{"compound": "MoCoSi", "space_group": "Imma", "method": "r²SCAN", "bulk modulus [GPa]": 283}
{"compound": "Ca5Bi6NiO12Cl6", "space_group": "Amm2", "method": "r²SCAN+rVV10", "bulk modulus [GPa]": 51}
{"compound": "copper(III) fluoride", "space_group": "R-3c", "method": "r²SCAN+U+rVV10", "bulk modulus [GPa]": 62}
{"compound": "Ba8Mn3Os4WO24", "space_group": "R-3m", "method": "r²SCAN+U", "bulk modulus [GPa]": 123}
{"compound": "Re3OsN", "space_group": "Pmma", "method": "r²SCAN", "bulk modulus [GPa]": 414}
{"compound": "ScMnSi", "space_group": "Pnma", "method": "r²SCAN", "bulk modulus [GPa]": 91}
{"compound": "V4O4(PO4)F", "space_group": "P4/n", "method": "r²SCAN+U", "bulk modulus [GPa]": 121}
{"compound": "Fe3RhAl4", "space_group": "P4/mmm", "method": "r²SCAN", "bulk modulus [GPa]": 148}
{"compound": "potassium magnesium hydride", "space_group": "Pm-3m", "method": "r²SCAN", "bulk modulus [GPa]": 38}
{"compound": "Hf2Ir6B", "space_group": "Fm-3m", "method": "r²SCAN", "bulk modulus [GPa]": 300}
{"compound": "CoIn2Te4", "space_group": "Cm", "method": "r²SCAN", "bulk modulus [GPa]": 27}
{"compound": "Hf3GeC2", "space_group": "P63/mmc", "method": "r²SCAN", "bulk modulus [GPa]": 185}
{"compound": "Mg3MoN4", "space_group": "Pmn21", "method": "r²SCAN", "bulk modulus [GPa]": 128}
{"compound": "Ca3AsP", "space_group": "R3c", "method": "r²SCAN", "bulk modulus [GPa]": 42}
{"compound": "Lu3MgN", "space_group": "Pm-3m", "method": "r²SCAN", "bulk modulus [GPa]": 87}
{"compound": "ZnMo2O4", "space_group": "Fd-3m", "method": "r²SCAN+U", "bulk modulus [GPa]": 169}
{"compound": "MnFe3B3", "space_group": "Pnma", "method": "r²SCAN", "bulk modulus [GPa]": 238}
{"compound": "BaSrHfFePN2H", "space_group": "P4/nmm", "method": "r²SCAN", "bulk modulus [GPa]": 74}
{"compound": "Cu5Ga3", "space_group": "Pmm2", "method": "GGA-PBEsol", "bulk modulus [GPa]": 135}
{"compound": "MoB2O6", "space_group": "Cm", "method": "r²SCAN", "bulk modulus [GPa]": 22}
{"compound": "Hf2Si", "space_group": "I4/mcm", "method": "r²SCAN", "bulk modulus [GPa]": 148}
{"compound": "Rb2TlBi2F10", "space_group": "Pmmm", "method": "r²SCAN", "bulk modulus [GPa]": 64}
{"compound": "HfNb5C4", "space_group": "C2/m", "method": "r²SCAN", "bulk modulus [GPa]": 234}
{"compound": "Be2AlO2N", "space_group": "P3m1", "method": "r²SCAN", "bulk modulus [GPa]": 237}